Computed values

compound	symmetry	experiment	functional	total magnetic moment per atom [μB/atom]
Tl2US2F2	#12	-	r²SCAN+rVV10	0.3
Cs2K2OsO4	#12	-	r2SCAN	0.0
Sc4ZrGa5	P4/mmm	-	r2SCAN	0.0
Ca2Y	P-3m1	-	r2SCAN	0.0
Co2BeGe	Fm-3m	-	r2SCAN	0.0
PuNiAsN	#129	-	r2SCAN	0.0
CeCuSbH	P3m1	-	r2SCAN	0.0
Mn2Se3	#166	-	r²SCAN+rVV10	1.6
Rb2CoNpO6	I4/mmm	-	r²SCAN+U	0.0
Ta4Co4Ir5	#87	-	r2SCAN	0.5
quadruple perovskite CaCu3Fe4O12	#204	-	r²SCAN+U	0.5
Ti5Nb2	#15	-	r2SCAN	0.0
Na3GdBr6	#14	-	r²SCAN+rVV10	0.7
FrEuMnSe3	#63	-	r²SCAN+rVV10	1.8
NiRh2	#63	-	r2SCAN	0.7
Ra2YbWO6	#225	-	r²SCAN+U	0.0
Fe5Ge3	C2/c	Fe5Ge3 (B8_2, P63/mmc): saturation moment per atom = 1 μB (0 K)	r2SCAN	1.5
Ti2MnGa2	#127	-	r2SCAN	0.3
Li2CuPdO4	P2/m	-	r2SCAN	0.0
Sc3FeGe3	C2/m	-	r2SCAN	0.0
Tl2CrNpSe4	#10	-	r²SCAN+rVV10	0.9
BaFe2Si2	I4/mmm	-	r2SCAN	0.0
Fr2Np2S5	#64	-	r²SCAN+rVV10	0.7
KTcF5	#15	-	r2SCAN	0.0